one CO2 molecule on free-standing monolayer h-BN with a 16-atom hole (four rings, fused as in pyrene) whose 10 rim atoms each carry one H, the relaxed defect's two sides differ, and one is called the upper, at the transition state for passing through by HSE06-D3(BJ) on r2SCAN+rVV10 geometries => calculated band gap at Γ for a periodic sheet of 122 atoms 5.63 eV